According to r²SCAN+rVV10, C8H11N5O3 (space group P-1) has an electrons per atom (filled shells, C 2p) of 2.4, a band centre from the valence band top (filled shells, C 2p) of -5.85 eV, an electrons per atom (filled shells, H 1s) of 0.6, a band centre from the valence band top (filled shells, H 1s) of -6.25 eV, an electrons per atom (filled shells, O 2p) of 4.7 and a band centre from the valence band top (filled shells, O 2p) of -3.27 eV.
According to r2SCAN, monoclinic Ca2 Ir1 La1 O6 (space group P2_1/c) has an electrons per atom (filled shells, O 2p) of 5.0 and a band centre from the Fermi level (filled shells, O 2p) of -3.45 eV.
According to r2SCAN, monoclinic Cu1 Sc8 Se3 (space group Pm) has an electrons per atom (filled shells, Sc 3d) of 1.9, a band centre from the Fermi level (filled shells, Sc 3d) of -1.50 eV, an electrons per atom (filled shells, Cu 3d) of 9.6, a band centre from the Fermi level (filled shells, Cu 3d) of -3.49 eV, an electrons per atom (filled shells, Se 4p) of 4.7 and a band centre from the Fermi level (filled shells, Se 4p) of -5.00 eV.
At the r2SCAN level, orthorhombic Ag2 Ca1 In1 Zn1 (space group Imm2) shows an electrons per atom (filled shells, In 5p) of 2.9 and a band centre from the Fermi level (filled shells, In 5p) of -2.62 eV.